DFT results

According to HSE12s+SOC, PdPtGe in P4/nmm, No. 129 has a DOS within ~0.2 eV of EF of 0.138 states/eV per atom.
According to DFT-PBEsol, YScPdPt in Amm2 has an electrical resistivity at 300 K of 20.8 μΩ-cm.
According to WC, ZrAlSe in P4/nmm, No. 129 has a DOS within ~0.2 eV of EF of 0.484 states/eV per atom.
According to DFT-r2SCAN, Al2B3N5 in Imm2, No. 44 has an a-axis length of 2.759 Å, a b of 13.72 Å, a c of 4.001 Å, a density of 3.429 g cm⁻³, a mean NN distance of 1.638 Å and a shortest bond length from N to its first coordination sphere of 1.580 Å.
At the DFT-PBEsol level, Pb2Cd2S3Te in Cm, No. 8 (+1.6% uniaxial strain along [010]) (remark: doubtful: this method may have relaxed the cell to another structure than the given one) shows a calculated Eg^dir of 0.737 eV.
According to DFT-PBEsol, VRh in P2/m, No. 10 has a Debye temperature from elastic constants of 467.1 K.
According to DFT-r2SCAN, Pd5Pt in P4/mmm has a wavenumber of the lowest-lying optical phonon at the Brillouin zone centre (negative if imaginary) of 60.84 1/cm.
According to HSEsol, rock-salt ZrC in Fm-3m (+2% uniaxial strain along [111], other dimensions held) has a wavenumber of the lowest-lying optical phonon at the Brillouin zone centre (negative if imaginary) of 396.3 1/cm.
According to DFT-PBEsol, In5Al2As4Bi3 in R3m (on the lattice of In5Al2As4Sb3) has a DOS within ~0.4 eV of EF of 0.102 states/eV per atom.
At the LDA (VWN) level, NbRh2Cu in P4/mmm, No. 123 shows a DOS within ~0.2 eV of EF of 0.244 states/eV per atom and an average Fermi velocity of 4.876 10⁵ m/s.
According to optB86b-vdW+SOC, Sr2BiH2 in I4/mmm, No. 139 has a calculated bandgap energy of 0.00 eV.
According to DFT-HSE06, Hg3In3As2PSe3 in Cm, No. 8 has a calculated bandgap energy of 0.35 eV.
According to AM05, HfSc2Ru3 in P4/mmm, No. 123 (remark: doubtful: it includes the strain energy of another functional's geometry) has a formation energy from the elements of -0.58 eV atom⁻¹.
According to DFT-PBEsol, ordered Ti0.25Hf0.25Zr0.5 in Cmmm, No. 65 (remark: without LO-TO splitting) has a highest-frequency Γ mode without LO–TO splitting of 184 1/cm.
According to DFT-PBEsol, Sc2TaNbSe8 in C2, No. 5 has a Debye temperature from elastic constants of 264.0 K.
According to DFT (LDA), Ga4NP2Bi in Pmm2, No. 25 has a formation energy from the elements of -0.15 eV atom⁻¹.